{"formula": "initially bare Rh(111), after adsorbing 5.4 Br per nm²", "case": "removal of one surface atom as RhBr3(g), 0.75 nm² cell", "xc": "r²SCAN+rVV10", "remark": "not checked against measurements; an upper bound; r2SCAN+rVV10's magnetism here may be an artefact", "energy required for removal at the least strongly held site found, any ligands being taken from the surface [eV]": 8.77}
{"formula": "Cl-for-OH exchanged Si(111) (5.2 per nm²) starting from one OH on every top Si", "case": "removal of one surface atom as SiCl4(g), A = 1.15 nm² per surface cell", "xc": "RPBE//r²SCAN+rVV10", "remark": "not checked against measurements; an upper bound", "energy required for removal at the least strongly held site found, any ligands being taken from the surface [eV]": 4.78}